Simulation summary

1. InMnTa2 [P4/mmm]: DFT (PBEsol) calculated band gap 0.0 eV
2. CaGeSeO6 [P312], (11-20) surface, 9.8 Å film: HISS+SOC calculated band gap 5.1 eV
3. HfS2Te2Zr [P2/m]: HSE06+D3(BJ) calculated band gap 0.0 eV
4. Ag2CuTaTe4 [P-42m]: DFT (PBEsol) calculated band gap 1.1 eV
5. C2Hf2NTa [P3m1]: LDA (VWN) calculated band gap 0.0 eV
6. C6Hf5Ta, (010) film, about 15 Å thick ({110} on the underlying cubic axes), with Ge for the outermost C: HISS calculated band gap 0.0 eV
7. Li3Al2GaO6 [C2/m]: evGW0@r²SCAN calculated band gap 8.4 eV
8. Ag2Cu3Pt [Pmmm], (110) facet, 4.4 Å film: hybrid DFT (HSE06) calculated band gap 0.0 eV
9. Sr2ZnPAs, (100) film, about 14 Å thick (on the ordered crystal's own axes), with Sb for the outermost P: hybrid DFT (HSE06) calculated band gap 0.0 eV
10. Br6Pb2Sn [C2/m]: GW (G0W0 from r²SCAN) calculated band gap 3.0 eV
11. La2S2ScTe2 [I4/mmm], (100) facet, 11.9 Å film: DFT (r2SCAN) calculated band gap 0.0 eV
12. Co6HfZn5 [Cmmm], (010) facet, 6.1 Å film: hybrid DFT (HSE06) calculated band gap 0.0 eV